{"formula": "clean NiAl(110)", "case": "surface Ni atom (bonded to 6 Al and 3 Ni, and to P of the adsorbate; 0.2 Å below the adsorbate-free surface's top heavy atom; one of 2 alike) beside reacted PCl3 (split into P (on Al and Ni) and 3 × Cl (on Al and Ni)), θ = 1.08 nm⁻²", "xc": "r2SCAN ΔSCF on r2SCAN+rVV10 geometries", "remark": "its lab check passed, but had no case like this; other products may be lower", "Ni 2p3/2 binding energy (referenced to the Fermi level, calibrated to one measured line) [eV]": 852.83, "ΔE_B(Ni 2p3/2) relative to the substrate line [eV]": -0.05, "initial-state term of ΔE_B(Ni 2p3/2) relative to the substrate line [eV]": -0.09, "Ni 2p3/2 core-level shift from the substrate line (final-state part only) [eV]": 0.04}